Simulation summary

SevenNet-l3i5 (machine-learned potential) predicts that MnGaGe (P4/nmm) (+2% biaxial strain in the (001) plane, other dimensions held) has a ΔE vs. the undeformed cell of 7.039 meV/atom and an average in-plane stress (tensile positive) of 3.408 GPa.

DFT-r2SCAN gives Ga3In2P4As (Cm, no. 8) (-1% uniaxial strain along [100]) a ΔE vs. the undeformed cell of 0.995 meV/atom and an axial stress under uniaxial loading (tensile positive) of -1.343 GPa.

r2SCAN+rVV10 predicts that rhombohedral arsenic (+2.4% biaxial strain in the (0001) plane, other dimensions held) has a ΔE vs. the undeformed cell of 13.70 meV/atom and an average in-plane stress (tensile positive) of 4.082 GPa.

DFT-HSE06 gives Pb3Sn3STe5 (Cm, no. 8) (-2.4% biaxial strain in the (001) plane, other dimensions held) (remark: doubtful: two programs disagree under PBEsol) a ΔE vs. the undeformed cell of 11.56 meV/atom.